vdW-DF-C09 predicts that Pb₂Cs₂I₃Br₃ [Pmc2₁] (remark: doubtful: it includes the strain energy of another functional's geometry) has an energy of mixing from CsPbBr3 and CsPbI3 in the Pnma structure of 18.56 meV/atom.